Formula  Space group  System  Functional  Mean outward shift of the defect site's first shell of neighbours [Å]  Largest shift of a host atom [Å]
Hf2S2SeTe  Pm  neutral vacant tellurium site, periodic cell with 24 atoms  rev-vdW-DF2  0.298  0.317